* MgSnO2 (P4mm): vdW-DF2 electron effective mass m* 0.36 mₑ
* gadolinium ruthenium manganese oxide (Gd₂RuMnO₆) (No. 225), constrained to the La₂RuMnO₆ lattice: PBE+U total magnetic moment per atom 1.91 μ_B/atom
* titanium vanadium oxide (TiVO₄) (No. 8): revTPSS largest single-site spin moment (m_max) 1.003 Bohr magnetons
* strontium lead tin oxide (SrPbSn₂O₆) (No. 123): MACE-MPA-0 (machine-learned potential) bulk elastic modulus 141 GPa